ordered SrIn$_{0.5}$Al$_{3.5}$ [P$\bar{4}$m2, no. 115] / DFT-r2SCAN / calculated bandgap: 0.00 eV
MnSb$_4$Se$_7$ [Cm, no. 8] / DFT-HSE06 / calculated bandgap: 0.92 eV
lithium plutonium oxide (Li$_7$PuO$_6$) [R3, no. 146] / DFT-HSE06 / calculated bandgap: 3.06 eV
cesium copper sulfide (CsCuS$_4$) [P2$_1$2$_1$2$_1$, no. 19] / DFT-HSE06 / calculated bandgap: 2.85 eV
Rb$_2$KTiOF$_5$ [I4mm, no. 107] / DFT-HSE06 / calculated bandgap: 6.19 eV
C$_{13}$H$_{13}$NO$_2$S [P2$_1$, no. 4] / DFT-HSE06 / calculated bandgap: 3.29 eV
cesium mercury bromide (CsHgBr) [Fmmm, no. 69] / r²SCAN+rVV10 / calculated bandgap: 1.01 eV
sodium scandium technetium oxide (Na$_4$Sc$_3$TcO$_8$) [R$\bar{3}$m, no. 166] / DFT-HSE06 / calculated bandgap: 1.83 eV
La5IrSe4 [I4/mmm] / DFT-HSE06 / calculated bandgap: 0.00 eV
yttrium aluminum oxide (Y$_4$Al$_4$O$_{11}$) [Pm, no. 6] / DFT-HSE06 / calculated bandgap: 2.81 eV
Ti2Ta4C3S3 [C2/c] / DFT-r2SCAN / calculated bandgap: 0.00 eV
cesium strontium cadmium fluoride (Cs$_4$SrCd$_3$F$_{12}$) [Im$\bar{3}$m, no. 229] / DFT-HSE06 / calculated bandgap: 6.03 eV
barium indium uranium sulfide (Ba$_2$InUS$_6$) [P2$_1$/c, no. 14] / DFT-HSE06 / calculated bandgap: 2.18 eV
cubic scandium trihydride / DFT-HSE06 / calculated bandgap: 0.00 eV
Sr-Pt-Zn compound SrPt$_2$Zn$_5$ [Immm, no. 71] / DFT-r2SCAN / calculated bandgap: 0.00 eV
cerium europium silver telluride (CeEuAgTe$_3$) [Cmcm, no. 63] / r²SCAN+rVV10 / calculated bandgap: 0.36 eV